Computed values

* intermetallic Ni3Sn [Fm-3m], under 8 GPa pressure: r2SCAN electronic DOS in a window of about ±0.2 eV centered on the Fermi energy 0.636 states/eV per atom, average Fermi velocity 5.088 10⁵ m/s
* CaFe2B2 [I4/mmm]: SevenNet-l3i5 (machine-learned potential) atomic volume 13.2 Å³ per atom
* sodium perrhenate [I41/amd]: PBEsol elastic stiffness coefficient c44 4.39 GPa
* cobalt nickel chloride (CoNiCl6) [P-31m]: rev-vdW-DF2 atomic volume 21.1 Å³ per atom
* SiSn [P63mc], +3% (0001) biaxial strain: GFN1-xTB (tight binding) lowest Γ-point phonon frequency excluding acoustic modes (imaginary reported as negative) 27.08 cm-1
* intermetallic NiRuAl3 [Cmcm]: PBEsol electronic DOS in a window of about ±0.4 eV centered on the Fermi energy 0.495 states/eV per atom, relative energy vs. Cmmm ordering 19.15 meV/atom
* sulphur trioxide [P-421c], under 4 GPa pressure: HSE06+D3(BJ) theoretical lowest direct band-gap energy E_dir 7.721 eV
* intermetallic La12PdAuIn4 [P-62m], -1.5% (0001) biaxial strain: BEEF-vdW atomic volume 32.4 Å³ per atom
* C5N4 [R3c], +1% (11-20) biaxial strain: r2SCAN+D3(BJ) energy at which optical absorption first reaches 10 per micrometre 6.452 eV, reflectivity at 589 nm 7.478 %, refractive index n (λ = 589 nm) 1.753, extinction coefficient κ (λ = 589 nm) 0.000, refractive index n (λ = 193 nm) 2.637, extinction coefficient κ (λ = 193 nm) 0.131
* Ag2Pd2SbAs [P4mm]: HISS theoretical band gap 0.00 eV
* scandium nickel manganese germanide (Sc2Ni3MnGe4) [P-4m2]: MS-PBEl electronic DOS in a window of about ±0.2 eV centered on the Fermi energy 0.520 states/eV per atom, DOS spin polarization near E_F 4.27 %, highest spin magnetic moment among all atomic sites 2.680 Bohr magnetons
* titanium iridium silicide (Ti2IrSi2) [P4/mbm]: r2SCAN electronic DOS in a window of about ±0.2 eV centered on the Fermi energy 0.468 states/eV per atom
* intermetallic AgCu2Al4 [Cmmm]: r2SCAN atomic volume 15.1 Å³ per atom
* KPtO6I [P312]: r2SCAN B_0 61 GPa
* intermetallic Ta5WCr4 [P4/mmm]: GAM atomic volume 15.3 Å³ per atom
* ZnInPTe [R3m]: PET-OMAD-S (machine-learned potential) B_0 56 GPa
* MgCd2HgTe4 [P3m1], P3m1 order with 40% unlike pairs: BEEF-vdW atomic volume 36.9 Å³ per atom
* cobalt platinum germanide (CoPt7Ge4) [Pm]: SevenNet-0 (machine-learned potential) (remark: doubtful: it relaxed to a cell whose proportions differ from the given one's by over 8%) atomic volume 15.6 Å³ per atom
* cerium rhodium germanide (Ce2RhGe) [P21/m]: PBEsol D_calc 8.512 g/cm3, nearest-neighbor distance averaged over all atoms 2.769 Å, lattice parameter a 5.844 Å, b 4.017 Å, lattice parameter c 7.999 Å, angle between the a and c axes of the conventional cell 108.7 °
* CaAuCdGe2 [I-4m2]: PBEsol ΔE_f -0.39 eV atom⁻¹
* MoPt2Co [Cmcm], on the lattice of MoRh2Co: PBEsol nearest-neighbor distance averaged over all atoms 2.571 Å, average Pt-site bond length (12 nearest neighbors) 2.645 Å
* Cu2CdSiTe4 [Ama2]: PET-OMat-S+D3(BJ) (machine-learned potential) Hill shear modulus 19.59 GPa, Young's modulus E in the Hill approximation 52.43 GPa, largest normal-mode wavenumber at the simulation cell's Brillouin-zone center 345.7 cm-1, relative energy vs. I-42m ordering 28.57 meV/atom, isotropic Poisson ratio (VRH) 0.338, polycrystalline P-wave velocity 3.687 km s⁻¹
* intermetallic YCoZn4 [F-43m]: PBEsol harmonic average of the effective mass of holes over crystal directions 0.178 m0
* BeCdHg4Zn2Te8 [Cm], under 1 GPa pressure: HSE06 theoretical lowest direct band-gap energy E_dir 0.836 eV